{"compound": "amorphous In-Zn oxide (In:Zn = 1:3)", "system": "O atom (neighbours Zn at 1.98 Å (which has 4 O), Zn at 2.06 Å (5 O), Zn at 2.08 Å (4 O), In at 2.36 Å (4 O); 2.64 Å from the defect) at an O vacancy (charge +1; the missing O was bonded to 1 In and 3 Zn; nearest metals In at 1.9 Å, Zn at 2.0 Å, Zn at 2.1 Å, Zn at 2.3 Å and Zn at 3.4 Å)", "method": "DFT-r2SCAN", "remark": "not checked against measurements; a learned potential made the glass; it may ionize in a larger cell; this form is never the stable one in HSE06", "¹⁷O Fermi contact term [MHz]": -58.9, "smallest-magnitude principal value of the ¹⁷O hyperfine tensor [MHz]": -47.0, "principal value of A(¹⁷O) with the second-largest magnitude [MHz]": -47.3, "¹⁷O hyperfine principal value (largest in magnitude) [MHz]": -82.5}
{"compound": "amorphous InGaZnO4 of low density (4.75 g/cm³)", "system": "O atom (neighbours Ga at 1.89 Å (which has 4 O), In at 2.10 Å (5 O), In at 2.11 Å (4 O); 3.02 Å from the defect) at an O vacancy (charge +1; the missing O was bonded to 1 In and 2 Ga; nearest metals In at 1.8 Å, Ga at 1.8 Å, Ga at 2.8 Å, Ga at 3.2 Å and Zn at 3.6 Å)", "method": "HSE06 on r2SCAN geometries", "remark": "not checked against measurements; a learned potential made the glass; this form is never the stable one in HSE06", "¹⁷O Fermi contact term [MHz]": -84.0, "smallest-magnitude principal value of the ¹⁷O hyperfine tensor [MHz]": -74.0, "principal value of A(¹⁷O) with the second-largest magnitude [MHz]": -74.0, "¹⁷O hyperfine principal value (largest in magnitude) [MHz]": -106}
{"compound": "amorphous oxide with a metal composition of In:Ga:Zn = 1:4:1", "system": "O atom (neighbours Ga at 1.89 Å (which has 3 O), In at 2.15 Å (5 O), In at 2.15 Å (5 O), Ga at 2.25 Å (5 O); 2.53 Å from the defect) at an O vacancy (charge +1; the missing O was bonded to 1 In and 2 Ga; nearest metals Ga at 1.7 Å, In at 2.2 Å, Ga at 2.7 Å, In at 3.4 Å and Ga at 3.4 Å)", "method": "LAK on r2SCAN geometries", "remark": "not checked against measurements; a learned potential made the glass; this form is never the stable one in HSE06", "¹⁷O Fermi contact term [MHz]": -89.0, "smallest-magnitude principal value of the ¹⁷O hyperfine tensor [MHz]": -77.0, "principal value of A(¹⁷O) with the second-largest magnitude [MHz]": -77.0, "¹⁷O hyperfine principal value (largest in magnitude) [MHz]": -113}
{"compound": "Ga2O3 with an amorphous structure", "system": "O atom (neighbours Ga at 1.89 Å (which has 4 O), Ga at 1.89 Å (4 O), Ga at 1.90 Å (3 O); 2.52 Å from the defect) at an O vacancy holding one H (charge 0; as H on metal; the missing O was bonded to 3 Ga; nearest metals Ga at 1.7 Å, Ga at 1.9 Å, Ga at 2.5 Å, Ga at 3.3 Å and Ga at 3.3 Å)", "method": "LAK on r2SCAN geometries", "remark": "not checked against measurements; a learned potential made the glass; this form is never the stable one in HSE06", "¹⁷O Fermi contact term [MHz]": -67.4, "smallest-magnitude principal value of the ¹⁷O hyperfine tensor [MHz]": -58.4, "principal value of A(¹⁷O) with the second-largest magnitude [MHz]": -58.6, "¹⁷O hyperfine principal value (largest in magnitude) [MHz]": -85.3}
{"compound": "a-InGaO (In:Ga = 1:5)", "system": "O atom (neighbours Ga at 1.89 Å (which has 3 O), Ga at 1.92 Å (4 O), In at 2.24 Å (6 O); 2.03 Å from the defect) at an O vacancy holding one H (charge 0; as H on metal; the missing O was bonded to 3 Ga; nearest metals Ga at 1.6 Å, Ga at 1.9 Å, Ga at 2.3 Å, Ga at 3.4 Å and Ga at 3.6 Å)", "method": "LAK on r2SCAN geometries", "remark": "not checked against measurements; a learned potential made the glass; this form is never the stable one in HSE06", "¹⁷O Fermi contact term [MHz]": -61.4, "smallest-magnitude principal value of the ¹⁷O hyperfine tensor [MHz]": -48.4, "principal value of A(¹⁷O) with the second-largest magnitude [MHz]": -48.5, "¹⁷O hyperfine principal value (largest in magnitude) [MHz]": -87.2}
{"compound": "amorphous oxide with a metal composition of In:Ga:Zn = 1:2:1", "system": "O atom (neighbours Zn at 1.92 Å (which has 4 O), In at 2.05 Å (5 O), In at 2.09 Å (5 O); 3.07 Å from the defect) at an O vacancy (charge +1; the missing O was bonded to 2 In, 1 Ga and 1 Zn; nearest metals Zn at 2.1 Å, In at 2.2 Å, In at 2.3 Å, Ga at 2.5 Å and In at 3.3 Å)", "method": "LAK on r2SCAN geometries", "remark": "not checked against measurements; a learned potential made the glass; this form is never the stable one in HSE06", "¹⁷O Fermi contact term [MHz]": -39.2, "smallest-magnitude principal value of the ¹⁷O hyperfine tensor [MHz]": -31.8, "principal value of A(¹⁷O) with the second-largest magnitude [MHz]": -32.2, "¹⁷O hyperfine principal value (largest in magnitude) [MHz]": -53.5}
{"compound": "a-InGaO (In:Ga = 1:1)", "system": "O atom (neighbours In at 2.09 Å (which has 5 O), In at 2.12 Å (5 O), In at 2.14 Å (6 O); 2.78 Å from the defect) at an O vacancy holding two H (charge +1; as H2; the missing O was bonded to 3 Ga; nearest metals Ga at 1.8 Å, Ga at 2.2 Å, Ga at 2.3 Å, Ga at 3.3 Å and In at 3.4 Å)", "method": "HSE06 on r2SCAN geometries", "remark": "not checked against measurements; a learned potential made the glass; it may ionize in a larger cell; this form is never the stable one in HSE06", "¹⁷O Fermi contact term [MHz]": -59.9, "smallest-magnitude principal value of the ¹⁷O hyperfine tensor [MHz]": -53.9, "principal value of A(¹⁷O) with the second-largest magnitude [MHz]": -54.1, "¹⁷O hyperfine principal value (largest in magnitude) [MHz]": -71.8}
{"compound": "amorphous oxide with a metal composition of In:Ga:Zn = 2:1:3", "system": "O atom (neighbours Zn at 2.02 Å (which has 4 O), In at 2.11 Å (4 O), In at 2.24 Å (6 O), In at 2.30 Å (6 O); 5.44 Å from the defect) at an O vacancy (charge +1; the missing O was bonded to 2 In, 1 Ga and 1 Zn; nearest metals In at 2.4 Å, In at 2.4 Å, Zn at 2.5 Å, Ga at 2.7 Å and Ga at 3.2 Å)", "method": "LAK on r2SCAN geometries", "remark": "not checked against measurements; a learned potential made the glass; it may ionize in a larger cell; this form is never the stable one in HSE06", "¹⁷O Fermi contact term [MHz]": -59.8, "smallest-magnitude principal value of the ¹⁷O hyperfine tensor [MHz]": -48.0, "principal value of A(¹⁷O) with the second-largest magnitude [MHz]": -48.2, "¹⁷O hyperfine principal value (largest in magnitude) [MHz]": -83.1}
{"compound": "amorphous In-Ga-Zn oxide (In:Ga:Zn = 2:1:1)", "system": "O atom (neighbours Ga at 1.89 Å (which has 4 O), Ga at 1.91 Å (4 O), In at 2.17 Å (5 O); 3.03 Å from the defect) at an O vacancy (charge +1; the missing O was bonded to 3 In; nearest metals In at 1.8 Å, In at 2.1 Å, In at 2.3 Å, In at 3.1 Å and Ga at 3.3 Å)", "method": "DFT-r2SCAN", "remark": "not checked against measurements; a learned potential made the glass; it may ionize in a larger cell; this form is never the stable one in HSE06", "¹⁷O Fermi contact term [MHz]": -94.0, "smallest-magnitude principal value of the ¹⁷O hyperfine tensor [MHz]": -85.0, "principal value of A(¹⁷O) with the second-largest magnitude [MHz]": -85.0, "¹⁷O hyperfine principal value (largest in magnitude) [MHz]": -112}
{"compound": "amorphous oxide with a metal composition of In:Ga:Zn = 5:1:6", "system": "O atom (neighbours Ga at 1.88 Å (which has 5 O), Zn at 2.00 Å (4 O), In at 2.12 Å (6 O); 2.57 Å from the defect) at an O vacancy holding two H (charge +1; as two H on metals; the missing O was bonded to 4 Zn; nearest metals Zn at 1.8 Å, Zn at 1.9 Å, Zn at 1.9 Å, Zn at 2.1 Å and Ga at 3.5 Å)", "method": "HSE06 on r2SCAN geometries", "remark": "a learned potential made the glass; the structure isn't a minimum in HSE06; this form is never the stable one in HSE06", "¹⁷O Fermi contact term [MHz]": -12.9, "smallest-magnitude principal value of the ¹⁷O hyperfine tensor [MHz]": -2.1, "principal value of A(¹⁷O) with the second-largest magnitude [MHz]": -2.2, "¹⁷O hyperfine principal value (largest in magnitude) [MHz]": -34.3}
{"compound": "a-InZnO (In:Zn = 1:1)", "system": "O atom (neighbours Zn at 1.96 Å (which has 4 O), Zn at 2.09 Å (4 O), In at 2.20 Å (6 O), In at 2.40 Å (6 O); H at 2.23 Å; 2.23 Å from the defect) at interstitial H (charge 0; as H on metal; nearest metals Zn at 1.7 Å, Zn at 1.9 Å, Zn at 2.5 Å, Zn at 3.1 Å and Zn at 3.1 Å)", "method": "LAK on r2SCAN geometries", "remark": "a learned potential made the glass; the structure isn't a minimum in HSE06; this form is never the stable one in HSE06", "¹⁷O Fermi contact term [MHz]": -57.1, "smallest-magnitude principal value of the ¹⁷O hyperfine tensor [MHz]": -36.0, "principal value of A(¹⁷O) with the second-largest magnitude [MHz]": -36.3, "¹⁷O hyperfine principal value (largest in magnitude) [MHz]": -98.9}
{"compound": "a-GaZnO (Ga:Zn = 1:5)", "system": "O atom (neighbours Ga at 1.83 Å (which has 3 O), Zn at 1.91 Å (4 O), Zn at 1.95 Å (4 O); 2.39 Å from the defect) at an O vacancy (charge +1; the missing O was bonded to 1 Ga and 3 Zn; nearest metals Ga at 1.7 Å, Zn at 1.8 Å, Zn at 2.8 Å, Zn at 2.8 Å and Zn at 3.1 Å)", "method": "DFT-r2SCAN", "remark": "not checked against measurements; a learned potential made the glass; this form is never the stable one in HSE06", "¹⁷O Fermi contact term [MHz]": -53.9, "smallest-magnitude principal value of the ¹⁷O hyperfine tensor [MHz]": -43.4, "principal value of A(¹⁷O) with the second-largest magnitude [MHz]": -43.5, "¹⁷O hyperfine principal value (largest in magnitude) [MHz]": -74.9}
{"compound": "amorphous oxide with a metal composition of In:Ga:Zn = 1:1:2", "system": "O atom (neighbours Zn at 1.88 Å (which has 4 O), Zn at 2.02 Å (3 O), Zn at 2.05 Å (4 O), In at 2.24 Å (5 O); 2.55 Å from the defect) at interstitial H (charge 0; as H on metal; nearest metals Zn at 1.6 Å, Zn at 2.1 Å, Zn at 2.8 Å, Zn at 3.2 Å and In at 3.3 Å)", "method": "DFT-r2SCAN", "remark": "a learned potential made the glass; the structure isn't a minimum in HSE06; this form is never the stable one in HSE06", "¹⁷O Fermi contact term [MHz]": -44.2, "smallest-magnitude principal value of the ¹⁷O hyperfine tensor [MHz]": -20.6, "principal value of A(¹⁷O) with the second-largest magnitude [MHz]": -20.9, "¹⁷O hyperfine principal value (largest in magnitude) [MHz]": -91.0}
{"compound": "amorphous Ga-Zn oxide (Ga:Zn = 1:1)", "system": "O atom (neighbours Ga at 1.92 Å (which has 3 O), Ga at 1.97 Å (5 O), Zn at 2.01 Å (4 O), Zn at 2.08 Å (5 O); 3.18 Å from the defect) at an O vacancy (charge +1; the missing O was bonded to 1 Ga and 3 Zn; nearest metals Ga at 1.9 Å, Zn at 2.5 Å, Zn at 2.6 Å, Zn at 2.7 Å and Ga at 3.6 Å)", "method": "HSE06 on r2SCAN geometries", "remark": "not checked against measurements; a learned potential made the glass; this form is never the stable one in HSE06", "¹⁷O Fermi contact term [MHz]": -63.5, "smallest-magnitude principal value of the ¹⁷O hyperfine tensor [MHz]": -52.9, "principal value of A(¹⁷O) with the second-largest magnitude [MHz]": -53.2, "¹⁷O hyperfine principal value (largest in magnitude) [MHz]": -84.3}
{"compound": "a-GaZnO (Ga:Zn = 5:1)", "system": "O atom (neighbours Ga at 1.81 Å (which has 3 O), Ga at 1.88 Å (4 O), Ga at 1.97 Å (5 O); 1.96 Å from the defect) at an O vacancy holding one H (charge 0; as H on metal; the missing O was bonded to 3 Ga; nearest metals Ga at 1.6 Å, Ga at 1.7 Å, Ga at 1.9 Å, Zn at 3.2 Å and Ga at 3.3 Å)", "method": "HSE06 on r2SCAN geometries", "remark": "not checked against measurements; a learned potential made the glass; this form is never the stable one in HSE06", "¹⁷O Fermi contact term [MHz]": -38.9, "smallest-magnitude principal value of the ¹⁷O hyperfine tensor [MHz]": -22.5, "principal value of A(¹⁷O) with the second-largest magnitude [MHz]": -23.0, "¹⁷O hyperfine principal value (largest in magnitude) [MHz]": -71.2}
{"compound": "amorphous oxide with a metal composition of In:Ga:Zn = 1:3:2", "system": "O atom (neighbours Ga at 1.80 Å (which has 3 O), Zn at 1.95 Å (5 O), Zn at 1.99 Å (4 O); 2.61 Å from the defect) at an O vacancy holding one H (charge 0; as H on metal; the missing O was bonded to 1 In and 3 Ga; nearest metals Ga at 1.7 Å, In at 2.2 Å, Ga at 2.3 Å, Ga at 2.4 Å and Ga at 3.0 Å)", "method": "DFT-r2SCAN", "remark": "not checked against measurements; a learned potential made the glass; this form is never the stable one in HSE06", "¹⁷O Fermi contact term [MHz]": -11.5, "smallest-magnitude principal value of the ¹⁷O hyperfine tensor [MHz]": -2.7, "principal value of A(¹⁷O) with the second-largest magnitude [MHz]": -2.9, "¹⁷O hyperfine principal value (largest in magnitude) [MHz]": -29.0}
{"compound": "amorphous oxide with a metal composition of In:Ga:Zn = 3:1:2", "system": "O atom (neighbours Ga at 1.84 Å (which has 4 O), Zn at 2.04 Å (5 O), In at 2.15 Å (6 O), In at 2.39 Å (5 O); 2.96 Å from the defect) at an O vacancy (charge +1; the missing O was bonded to 3 In; nearest metals In at 2.0 Å, In at 2.0 Å, In at 2.2 Å, Ga at 3.5 Å and Zn at 3.7 Å)", "method": "DFT-r2SCAN", "remark": "not checked against measurements; a learned potential made the glass; this form is never the stable one in HSE06", "¹⁷O Fermi contact term [MHz]": -39.7, "smallest-magnitude principal value of the ¹⁷O hyperfine tensor [MHz]": -31.7, "principal value of A(¹⁷O) with the second-largest magnitude [MHz]": -31.8, "¹⁷O hyperfine principal value (largest in magnitude) [MHz]": -55.5}
{"compound": "amorphous Ga-Zn oxide (Ga:Zn = 1:2)", "system": "O atom (neighbours Ga at 1.82 Å (which has 3 O), Zn at 1.92 Å (4 O), Zn at 2.04 Å (5 O); 2.93 Å from the defect) at an O vacancy (charge +1; the missing O was bonded to 2 Ga and 2 Zn; nearest metals Zn at 1.7 Å, Ga at 1.8 Å, Ga at 2.2 Å, Zn at 2.9 Å and Ga at 3.6 Å)", "method": "LAK on r2SCAN geometries", "remark": "not checked against measurements; a learned potential made the glass; this form is never the stable one in HSE06", "¹⁷O Fermi contact term [MHz]": -39.6, "smallest-magnitude principal value of the ¹⁷O hyperfine tensor [MHz]": -26.2, "principal value of A(¹⁷O) with the second-largest magnitude [MHz]": -26.4, "¹⁷O hyperfine principal value (largest in magnitude) [MHz]": -66.3}
{"compound": "a-InGaO (In:Ga = 2:1)", "system": "O atom (neighbours In at 2.08 Å (which has 4 O), In at 2.09 Å (6 O), Ga at 2.21 Å (6 O), In at 2.60 Å (7 O); 3.53 Å from the defect) at an O vacancy (charge +1; the missing O was bonded to 2 In and 2 Ga; nearest metals In at 1.8 Å, Ga at 2.0 Å, In at 2.3 Å, Ga at 2.8 Å and Ga at 3.4 Å)", "method": "LAK on r2SCAN geometries", "remark": "not checked against measurements; a learned potential made the glass; it may ionize in a larger cell; this form is never the stable one in HSE06", "¹⁷O Fermi contact term [MHz]": -19.7, "smallest-magnitude principal value of the ¹⁷O hyperfine tensor [MHz]": -11.7, "principal value of A(¹⁷O) with the second-largest magnitude [MHz]": -12.0, "¹⁷O hyperfine principal value (largest in magnitude) [MHz]": -35.4}
{"compound": "amorphous oxide with a metal composition of In:Ga:Zn = 3:2:1", "system": "O atom (neighbours In at 2.05 Å (which has 5 O), In at 2.11 Å (4 O), In at 2.16 Å (5 O), Zn at 2.42 Å (4 O); 2.49 Å from the defect) at an O vacancy holding one H (charge 0; as H on metal; the missing O was bonded to 1 In, 1 Ga and 1 Zn; nearest metals Zn at 1.9 Å, Ga at 1.9 Å, In at 2.2 Å, Ga at 3.3 Å and Ga at 3.8 Å)", "method": "HSE06 on r2SCAN geometries", "remark": "not checked against measurements; a learned potential made the glass; this form is never the stable one in HSE06", "¹⁷O Fermi contact term [MHz]": -57.9, "smallest-magnitude principal value of the ¹⁷O hyperfine tensor [MHz]": -44.7, "principal value of A(¹⁷O) with the second-largest magnitude [MHz]": -44.8, "¹⁷O hyperfine principal value (largest in magnitude) [MHz]": -84.1}
{"compound": "amorphous oxide with a metal composition of In:Ga:Zn = 2:3:1", "system": "O atom (neighbours Ga at 1.91 Å (which has 3 O), Zn at 1.95 Å (4 O), In at 2.37 Å (5 O), In at 2.38 Å (5 O); 2.19 Å from the defect) at an O vacancy (charge +1; the missing O was bonded to 2 In and 2 Ga; nearest metals Ga at 1.8 Å, Ga at 2.1 Å, In at 2.2 Å, In at 2.5 Å and Zn at 3.3 Å)", "method": "LAK on r2SCAN geometries", "remark": "not checked against measurements; a learned potential made the glass; this form is never the stable one in HSE06", "¹⁷O Fermi contact term [MHz]": -99.0, "smallest-magnitude principal value of the ¹⁷O hyperfine tensor [MHz]": -85.0, "principal value of A(¹⁷O) with the second-largest magnitude [MHz]": -86.0, "¹⁷O hyperfine principal value (largest in magnitude) [MHz]": -126}